Calculated properties

Compound & System & Functional & Remark & IP of the P+ surface [eV] & Ionization energy (IE) at the face with negative polarization charge [eV] & E$_{vac}$ − E$_{CBM}$ at the positive polar face [eV] & Electron affinity χ of the negatively poled surface [eV] & Theoretical band gap E$_g$ (counting any surface states) [eV] \\
\hline
free-standing (111) slab of polar orthorhombic (Pca21) ZrO$_2$ with 5 cation layers & polarization along c, 2 OH⁻ adsorbed on the positive surface and 2 H⁺ on the negative surface per 46 Å² cell & r2SCAN+rVV10 & not checked against measurements; sensitive to the arrangement of H; the k-mesh can miss a band edge & 5.80 & 5.78 & 1.56 & 1.55 & 4.2 \\